First-principles data

* HfV2C2Si (#156), (0001) biaxial strain, ε∥ = -3.6%, ε⊥ = 0: PBE (remark: doubtful) strain energy 46.12 meV per atom
* iron nickel selenide (Fe3Ni3Se8) (#12), -1.5% (001) biaxial strain: MACE-MPA-0 (machine-learned potential) volume per atom 16 A^3/atom
* ordered Hf0.5Zr0.5GeSe4 (#21): r²SCAN volume per atom 28 A^3/atom
* ordered Mg0.25Zn0.75O (#8), uniaxial strain ε = +1% along [001]: rigid-ion Morse (force field) volume per atom 12 A^3/atom